{"formula": "gaseous IrBr⁺", "case": "quartet, cation of: iridium monobromide", "xc": "B2GP-PLYP-D3(BJ)//ωB97X-D3(BJ)", "remark": "the doublet is spin-contaminated, so the true gap may differ much", "ΔE_elec (doublet − quartet) [eV]": 0.54}
{"formula": "gaseous IrMeF2⁺", "case": "quartet, cation of: difluoro(methyl)iridium", "xc": "B2GP-PLYP-D3(BJ)//ωB97X-D3(BJ)", "remark": "the doublet is spin-contaminated, so the true gap may differ much", "ΔE_elec (doublet − quartet) [eV]": 0.43}
{"formula": "gaseous Rh(NH2)⁺", "case": "quartet, cation of: amidorhodium", "xc": "r2SCAN-D4//ωB97X-D3(BJ)", "remark": "the doublet is spin-contaminated, so the true gap may differ much", "ΔE_elec (doublet − quartet) [eV]": 0.27}
{"formula": "gaseous IrHCl2⁺", "case": "quartet, cation of: dichlorohydridoiridium", "xc": "ωB97M-V//ωB97X-D3(BJ)", "remark": "the doublet is spin-contaminated, so the true gap may differ much", "ΔE_elec (doublet − quartet) [eV]": 0.17}
{"formula": "gaseous NiF(OH)⁺", "case": "quartet, cation of: fluoro(hydroxo)nickel", "xc": "r2SCAN-D4//ωB97X-D3(BJ)", "remark": "the doublet is spin-contaminated, so the true gap may differ much", "ΔE_elec (doublet − quartet) [eV]": 0.55}
{"formula": "gaseous Mo(O)Et", "case": "name: ethyloxomolybdenum", "xc": "PBE0-D3(BJ)//ωB97X-D3(BJ)", "remark": "the doublet is spin-contaminated, so the true gap may differ much", "ΔE_elec (doublet − quartet) [eV]": 0.46}
{"formula": "gaseous WHF2", "case": "name: difluorohydridotungsten", "xc": "ωB97M-V//ωB97X-D3(BJ)", "remark": "a ground state's spin is unsure", "ΔE_elec (doublet − quartet) [eV]": 0.06}
{"formula": "gaseous MoCl(CO)2", "case": "name: dicarbonylchloromolybdenum", "xc": "ωB97M-V//ωB97X-D3(BJ)", "remark": "a ground state's spin is unsure", "ΔE_elec (doublet − quartet) [eV]": 0.17}
{"formula": "gaseous Ti(OMe)", "case": "name: methoxotitanium", "xc": "PBE0-D3(BJ)//ωB97X-D3(BJ)", "remark": "the doublet is spin-contaminated, so the true gap may differ much; a ground state's spin is unsure", "ΔE_elec (doublet − quartet) [eV]": 0.20}
{"formula": "gaseous IrMeCl2⁺", "case": "quartet, cation of: dichloro(methyl)iridium", "xc": "ωB97M-V//ωB97X-D3(BJ)", "remark": "a ground state's spin is unsure", "ΔE_elec (doublet − quartet) [eV]": 0.03}
{"formula": "gaseous Fe(acac)2⁻", "case": "quartet, anion of: bis(acetylacetonato)iron", "xc": "ωB97M-V//ωB97X-D3(BJ)", "remark": "the doublet is spin-contaminated, so the true gap may differ much; spin-contaminated", "ΔE_elec (doublet − quartet) [eV]": 0.35}
{"formula": "gaseous MoF(NH2)⁺", "case": "quartet, cation of: amidofluoromolybdenum", "xc": "PBE0-D3(BJ)//ωB97X-D3(BJ)", "remark": "the doublet is spin-contaminated, so the true gap may differ much", "ΔE_elec (doublet − quartet) [eV]": 0.63}
{"formula": "gaseous ZrCpCl⁻", "case": "quartet, anion of: chloro(cyclopentadienyl)zirconium", "xc": "ωB97M-V//ωB97X-D3(BJ)", "remark": "the doublet is spin-contaminated, so the true gap may differ much; a ground state's spin is unsure", "ΔE_elec (doublet − quartet) [eV]": -0.03}
{"formula": "gaseous IrCl(OH)", "case": "name: chloro(hydroxo)iridium", "xc": "r2SCAN-D4//ωB97X-D3(BJ)", "remark": "the doublet is spin-contaminated, so the true gap may differ much", "ΔE_elec (doublet − quartet) [eV]": 0.21}
{"formula": "gaseous Ni(OH)2⁺", "case": "quartet, cation of: dihydroxonickel", "xc": "PBE0-D3(BJ)//ωB97X-D3(BJ)", "remark": "the doublet is spin-contaminated, so the true gap may differ much", "ΔE_elec (doublet − quartet) [eV]": 0.42}
{"formula": "gaseous Ti(SH)", "case": "name: (sulfanyl)titanium", "xc": "B2GP-PLYP-D3(BJ)//ωB97X-D3(BJ)", "remark": "the doublet is spin-contaminated, so the true gap may differ much", "ΔE_elec (doublet − quartet) [eV]": 0.35}
{"formula": "gaseous MoF3(NH2)⁻", "case": "quartet, anion of: amidotrifluoromolybdenum", "xc": "B2GP-PLYP-D3(BJ)//ωB97X-D3(BJ)", "remark": "the doublet is spin-contaminated, so the true gap may differ much", "ΔE_elec (doublet − quartet) [eV]": 0.33}
{"formula": "gaseous IrFCl3", "case": "name: trichlorofluoroiridium", "xc": "PBE0-D3(BJ)//ωB97X-D3(BJ)", "ΔE_elec (doublet − quartet) [eV]": 0.58}
{"formula": "gaseous Co(MeCp)H", "case": "name: hydrido(methylcyclopentadienyl)cobalt", "xc": "B2GP-PLYP-D3(BJ)//ωB97X-D3(BJ)", "remark": "the doublet is spin-contaminated, so the true gap may differ much", "ΔE_elec (doublet − quartet) [eV]": 0.81}
{"formula": "gaseous RhOBr⁻", "case": "quartet, anion of: bromooxorhodium", "xc": "ωB97M-V//ωB97X-D3(BJ)", "remark": "the doublet is spin-contaminated, so the true gap may differ much", "ΔE_elec (doublet − quartet) [eV]": 0.35}
{"formula": "gaseous W(O)H", "case": "name: hydridooxotungsten", "xc": "B2GP-PLYP-D3(BJ)//ωB97X-D3(BJ)", "remark": "the doublet is spin-contaminated, so the true gap may differ much", "ΔE_elec (doublet − quartet) [eV]": 0.28}
{"formula": "gaseous WO(NMe2)", "case": "name: (dimethylamido)oxotungsten", "xc": "r2SCAN-D4//ωB97X-D3(BJ)", "remark": "the doublet is spin-contaminated, so the true gap may differ much", "ΔE_elec (doublet − quartet) [eV]": 0.18}
{"formula": "gaseous TaCl2I⁻", "case": "quartet, anion of: dichloroiodotantalum", "xc": "B2GP-PLYP-D3(BJ)//ωB97X-D3(BJ)", "ΔE_elec (doublet − quartet) [eV]": 0.21}
{"formula": "gaseous Ru(PH3)⁺", "case": "quartet, cation of: (phosphine)ruthenium", "xc": "PBE0-D3(BJ)//ωB97X-D3(BJ)", "remark": "the doublet is spin-contaminated, so the true gap may differ much", "ΔE_elec (doublet − quartet) [eV]": 0.60}